{"formula": "Ge3Si", "sg": "C2/m", "case": "+1.6% biaxial strain in the (100) plane, other dimensions held", "xc": "PET-OMAD-S (machine-learned potential)", "remark": "without LO-TO splitting", "highest-frequency Γ mode without LO–TO splitting [cm^-1]": 425}